Computed values

We ran rev-vdW-DF2 on ordered GeSe0.75S0.25 (R3m) and found that its density ρ is 5.132 g/cm^3, its average nearest-neighbor distance ⟨dNN⟩ is 2.588 Å, its lattice constant a is 7.847 Å, its c-axis lattice parameter is 10.19 Å, its mean bond length at the Se site for 3-fold coordination is 2.690 Å and its mean bond length at the S site for 3-fold coordination is 2.520 Å.